We ran PET-OMat-S (machine-learned potential) on Al2As6BGa3 in P3m1 and found that its formation enthalpy is -0.22 eV atom⁻¹.
When Al2Mo in Cmcm is calculated with TM (remark: doubtful: it includes the strain energy of another functional's geometry), the formation enthalpy is -0.29 eV atom⁻¹.